DFT results

When a Zn atom (bonded to 4 O at 1.91 to 2.10 Å) in InGaZnO₄ (amorphous, quench rate = 3 K/ps) (pristine structure from quench run 5) is calculated with HSE06 on r2SCAN geometries (remark: such values missed their lab check; a learned potential made the glass), the ⁶⁷Zn quadrupole coupling C_Q (eQV_zz/h) is -25.5 MHz.
We ran HSE06 on r2SCAN geometries on a Zn atom (bonded to 4 O at 1.91 to 2.01 Å) (the lower in coupling of 2 such) in amorphous indium zinc oxide with an atomic In:Zn ratio of 1:5 (pristine structure from quench run 2) (remark: such values missed their lab check; a learned potential made the glass) and found that its ⁶⁷Zn quadrupole coupling C_Q (eQV_zz/h) is -20.8 MHz.
We ran r²SCAN on a Zn atom (bonded to 4 O; 3.42 Å from the defect) at interstitial H (charge +1; as a hydroxyl; nearest metals Ga at 2.3 Å, Zn at 2.4 Å, Zn at 2.5 Å, Zn at 2.6 Å and In at 3.1 Å) in amorphous multicomponent oxide with In, Ga and Zn cations in a mole ratio of 1:1:2 (remark: such values missed their lab check; a learned potential made the glass) and found that its ⁶⁷Zn quadrupole coupling C_Q (eQV_zz/h) is -24.8 MHz and its EFG asymmetry parameter η is 0.53.
When a Zn atom (bonded to 4 O; 3.45 Å from the defect) at an O vacancy holding one H (charge +1; as H on metal; the missing O was bonded to 2 In and 1 Ga; nearest metals Ga at 1.8 Å, In at 2.2 Å, In at 2.4 Å, Ga at 3.4 Å and Zn at 3.5 Å) in amorphous multicomponent oxide with In, Ga and Zn cations in a mole ratio of 3:1:2 is calculated with HSE06 on r2SCAN geometries (remark: such values missed their lab check; a learned potential made the glass), the ⁶⁷Zn quadrupole coupling C_Q (eQV_zz/h) is 11.2 MHz.
We ran LAK on r2SCAN geometries on a Zn atom (bonded to 4 O at 1.90 to 2.13 Å) in amorphous indium zinc oxide with an atomic In:Zn ratio of 1:1 (pristine structure from quench run 3) (remark: such values missed their lab check; a learned potential made the glass) and found that its ⁶⁷Zn quadrupole coupling C_Q (eQV_zz/h) is 24.7 MHz.
We ran HSE06 on r2SCAN geometries on a Zn atom (bonded to 4 O; 2.75 Å from the defect) at interstitial H (charge -1; as a hydroxyl; nearest metals Zn at 2.4 Å, Zn at 2.4 Å, In at 2.6 Å, Zn at 2.7 Å and Zn at 2.7 Å) in amorphous multicomponent oxide with In, Ga and Zn cations in a mole ratio of 1:3:6 (remark: such values missed their lab check; a learned potential made the glass; metals trap two of the electrons, and in HSE06 such forms are almost never as stable as charge +1) and found that its ⁶⁷Zn quadrupole coupling C_Q (eQV_zz/h) is 25.6 MHz.
When a Zn atom (bonded to 4 O; 2.92 Å from the defect) at an O vacancy holding one H (charge -1; as H on metal; the missing O was bonded to 3 In and 1 Zn; nearest metals In at 1.9 Å, In at 2.2 Å, In at 2.2 Å, In at 2.4 Å and Zn at 2.9 Å) in amorphous In-Ga-Zn oxide (In:Ga:Zn = 4:2:3) is calculated with r²SCAN (remark: such values missed their lab check; a learned potential made the glass; it may ionize in a larger cell; metals trap two of the electrons, and in HSE06 such forms are almost never as stable as charge +1), the ⁶⁷Zn quadrupole coupling C_Q (eQV_zz/h) is 17.6 MHz and the EFG asymmetry parameter η is 0.84.
We ran HSE06 on r2SCAN geometries on a Zn atom (bonded to 4 O; 2.40 Å from the defect) at interstitial H (charge -1; as a hydroxyl; nearest metals Zn at 2.4 Å, In at 2.6 Å, In at 2.8 Å, In at 2.9 Å and In at 3.1 Å) in amorphous multicomponent oxide with In, Ga and Zn cations in a mole ratio of 5:1:6 (remark: such values missed their lab check; a learned potential made the glass; metals trap two of the electrons, and in HSE06 such forms are almost never as stable as charge +1; includes a lasting rearrangement of the glass) and found that its ⁶⁷Zn quadrupole coupling C_Q (eQV_zz/h) is -19.8 MHz.